Simulation summary

According to PET-MAD-S 1.6 (machine-learned potential), intermetallic Zr2Nb2AlGa in Cmcm, No. 63 (remark: doubtful: the cell and its end members may not have kept one structure) has an enthalpy of mixing ΔH_mix from the I4/mmm end members ZrNbGa and ZrNbAl of -2.316 meV/atom.